First-principles data

With rVV10, we obtain for As replacing Te (As<sub>Te</sub>) (site 2 of 4) in trigonal W<sub>3</sub>VS<sub>4</sub>Te<sub>4</sub> (space group P3m1) (1 out of 16) a substitutional energy of 0.31 eV.
Calculations on Cl replacing S (Cl<sub>S</sub>) in orthorhombic NaCNS (space group Pnma) (1 out of 8) with AM05 (remark: doubtful: it includes the strain energy of another functional's geometry) yield a substitutional energy of 1.44 eV.
Calculations on Zn substituting for Fe in FeIr4 (space group C2/m) (1 in 6) with MACE-MPA-0 (machine-learned potential) yield a substitutional energy of 0.22 eV.
Calculations on Se substituting for Te (6-fold site) in Nb3Te4 (space group P63/m) (1 in 16) with PET-OMat-S (machine-learned potential) yield a substitutional energy of -0.46 eV.
Calculations on Cd replacing Zn (Cd<sub>Zn</sub>) in hexagonal Nb<sub>4</sub>ZnSnC<sub>2</sub> (space group P-6m2) (1 out of 4) with DFT-r2SCAN yield a substitutional energy of 0.22 eV.
With MACE-MPA-0 (machine-learned potential), we obtain for Pb replacing In (Pb<sub>In</sub>) (site 1 of 2) in tetragonal ordered In<sub>0.75</sub>Al<sub>0.25</sub>P (space group I-42m) (1 out of 12) a substitutional energy of 1.38 eV.
Calculations on Cd replacing In (Cd<sub>In</sub>) (site 2 of 3) in triclinic In<sub>3</sub>Al<sub>3</sub>P<sub>5</sub>As (space group P1) (1 out of 6) with TM (remark: doubtful: it includes the strain energy of another functional's geometry) yield a substitutional energy of 1.20 eV.
Calculations on Sb replacing Se (Sb<sub>Se</sub>) (next to 1 In) in trigonal YInSe<sub>3</sub> (space group P3m1) (1 out of 27) with r2SCAN+D3(BJ) yield a substitutional energy of 2.94 eV.
Calculations on Sb replacing As (Sb<sub>As</sub>) in orthorhombic Sc<sub>4</sub>AsTe<sub>3</sub> (space group Cmmm) (1 out of 4) with DFT (LDA) (remark: doubtful: it includes the strain energy of another functional's geometry) yield a substitutional energy of 1.05 eV.
With vdW-DF-cx, we obtain for In replacing Cd (In<sub>Cd</sub>) in monoclinic CdHg<sub>2</sub>SeTe<sub>2</sub> (space group C2) (1 out of 4) (remark: doubtful: it includes the strain energy of another functional's geometry) a substitutional energy of -0.10 eV.
Calculations on Te replacing As (Te<sub>As</sub>) (site 1 of 3) in monoclinic Al<sub>5</sub>NAs<sub>3</sub>Sb (space group Cm) (1 out of 18) with DFT-PBEsol yield a substitutional energy of 0.53 eV.
Calculations on Ni replacing Si (Ni<sub>Si</sub>) in cubic Fe<sub>2</sub>Al<sub>3</sub>Si (space group Fd-3m) (1 out of 4) with optPBE-vdW yield a substitutional energy of 0.86 eV.